DFT results

formula & symmetry & system & experiment & functional & calculated widest gap near the Fermi level [eV] & calculated gap between filled and empty levels [eV] \\
\hline
2H-SiC & P6_3mc & ε_biaxial = -0.75%, strain plane (0001) & unstrained SiC (2H, P63mc): band gap = 3.2 eV & optB88-vdW & 2.335 & 2.335 \\